In substituting for Au in CaAuZn3 [C2/c] (1 in 6) was studied in PET-MAD-S 1.6 (machine-learned potential) (remark: doubtful: it relaxed to a cell whose proportions differ from the given one's by over 8%), where its energy of substitution equals 0.67 eV.
Within DFT (PBEsol), a neutral Zn self-interstitial (Znᵢ) in Zr₃PdAu₂Zn₃ [P6̄2m, no. 189] (cell size N_atoms = 27) is found to have a DOS near EF (about ±0.4 eV) of 0.652 states/eV per atom.
MgHfPt₂Sb₂(110) surface [I4̄2d, no. 122] (4.5 Å thick) was studied in SCAN+rVV10, where its computed bandgap energy equals 0.20 eV.
A (101̄0) slab of Sc₃RuPt₂ (parent-cubic {211} orientation, thickness of about 12 Å, with replacement of the outermost platinum by copper) was studied in MS1, where its electron work function equals 3.38 eV.
VS₂ [R3m, no. 160] was studied in DFT (PBEsol), where its net magnetic moment μ equals 0.25 μB/atom.
Within DFT (PBEsol), Hf₂PSe(112̄0) surface [R3m, no. 160] (7.2 Å thick) is found to have a specific surface energy of 1.47 J m-2.
wolframite-type FeMoO₄(110) surface [P2/c, no. 13] (3.6 Å thick) was studied in optB86b-vdW+SOC, where its computed bandgap energy equals 0.00 eV.
Cs2InCrCl6 [Fm-3m] was studied in DFT (PBEsol) (remark: not the ground state), where its Poisson's ratio (Voigt–Reuss–Hill average) equals 0.298, its longitudinal sound speed in the polycrystalline material equals 3.197 km/s, its shear sound speed (polycrystalline) equals 1.715 km/s and its Debye characteristic temperature from elastic data equals 185.7 K.
A Sb-on-Ta substitution (SbTa) in Ba₃LaTa₂O₉ [P3̄m1, no. 164] (1/6 substitution) was studied in DFT (PBEsol), where its energy of substitution equals 3.01 eV.
Within r2SCAN+SOC, YIrGe [Pnma, no. 62] is found to have a DOS near EF (about ±0.4 eV) of 0.367 states/eV per atom.
Within mBEEF, La₅Ga₂(100) surface [C2/c, no. 15] (8.0 Å thick) is found to have a computed bandgap energy of 0.00 eV.
Within DFT (r2SCAN), Mo₅RuPtAl [Pmm2, no. 25] is found to have a cell parameter a of 4.919 Å, a unit cell dimension b of 4.950 Å and a length of lattice vector c of 4.962 Å.
A Ca-on-Sr substitution (CaSr) (15-fold site) in Sr₃PtSn₃ [P1̄, no. 2] (1/12 substitution) was studied in hybrid DFT (HSE06), where its DOS near EF (about ±0.4 eV) equals 0.329 states/eV per atom.
Within HISS, the (001) surface of InGaS2 [C2/c] (11.9 Å film) is found to have an ionisation energy of 5.52 eV.
Within DFT (r2SCAN), a Cd-on-In substitution (CdIn) in Ag₃In [C2/m, no. 12] (1/8 substitution) is found to have an energy of substitution of -0.05 eV.
MgCd₃Se₄ [P4̄3m, no. 215] was studied in DFT (LDA), where its hole effective mass mh* harmonically averaged over directions equals 0.226 m_0.